Computed values

At the r2SCAN meta-GGA level, Ba10Cu5O17 (P-1, No. 2) shows a magnetic moment of 0.0 Bohr magnetons per atom. At the r2SCAN meta-GGA level, Li2PaNpO6 (R-3, No. 148) shows a magnetic moment of 0.2 Bohr magnetons per atom. At the r2SCAN+U level, CaAgCu2Cl6 (P-1, No. 2) shows a magnetic moment of 0.0 Bohr magnetons per atom. At the r2SCAN meta-GGA level, CuRh3O6 (Cmmm, No. 65) shows a magnetic moment of 0.0 Bohr magnetons per atom. At the r2SCAN+U level, Ca3Fe3(AsO4)4 (P21/c, No. 14) shows a magnetic moment of 0.0 Bohr magnetons per atom. According to r2SCAN meta-GGA, BiIr2O6 (P-31m) has a magnetic moment of 0.0 Bohr magnetons per atom. According to r2SCAN meta-GGA, Na5Ce3S8 (R-3m, No. 166) has a magnetic moment of 0.0 Bohr magnetons per atom. According to r2SCAN meta-GGA, Sc3Se (I-4, No. 82) has a magnetic moment of 0.2 Bohr magnetons per atom. According to r2SCAN+rVV10, NaAgPuI6 (P312, No. 149) has a magnetic moment of 0.0 Bohr magnetons per atom. According to r2SCAN meta-GGA, NiPtZn (Amm2, No. 38) has a magnetic moment of 0.1 Bohr magnetons per atom. At the r2SCAN+U level, Rb2KV2F7 (I4/mmm, No. 139) shows a magnetic moment of 0.0 Bohr magnetons per atom. At the r2SCAN+U level, Li2Ti2(PO4)3 (Pbcn) shows a magnetic moment of 0.1 Bohr magnetons per atom. According to r2SCAN meta-GGA, La5Ni2Ag (I4/mcm, No. 140) has a magnetic moment of 0.2 Bohr magnetons per atom. At the r2SCAN+rVV10 level, K2ReBr4Cl2 (C2/m, No. 12) shows a magnetic moment of 0.0 Bohr magnetons per atom. According to r2SCAN meta-GGA, NiPt2Ag (R-3m, No. 166) has a magnetic moment of 0.3 Bohr magnetons per atom. According to r2SCAN+rVV10, GdPuCl6 (C2, No. 5) has a magnetic moment of 0.2 Bohr magnetons per atom. According to r2SCAN meta-GGA, Ag2IrO4 (C2/m, No. 12) has a magnetic moment of 0.1 Bohr magnetons per atom. According to r2SCAN+rVV10, K4AgPu3Se8 (R-3m, No. 166) has a magnetic moment of 0.8 Bohr magnetons per atom. According to r2SCAN meta-GGA, YbP5 (P21/m, No. 11) has a magnetic moment of 0.0 Bohr magnetons per atom. According to r2SCAN meta-GGA, Ca2AlOsO6 (P21/c, No. 14) has a magnetic moment of 0.0 Bohr magnetons per atom. At the r2SCAN meta-GGA level, Fe3Co5 (Cmmm, No. 65) shows a magnetic moment of 2.3 Bohr magnetons per atom. At the r2SCAN+rVV10 level, Cs2U2S5 (Cmce, No. 64) shows a magnetic moment of 0.0 Bohr magnetons per atom. According to r2SCAN meta-GGA, Ni4As (I4/m, No. 87) has a magnetic moment of 0.0 Bohr magnetons per atom. According to r2SCAN+U+rVV10, CsMoBr6 (C2/c, No. 15) has a magnetic moment of 0.1 Bohr magnetons per atom.